Compound  Symmetry  Method  r2SCAN gap without SOC [eV]
Pa2N3H  C2/m  DFT-r2SCAN  1.66
SrAs4  P41212  DFT-r2SCAN  1.13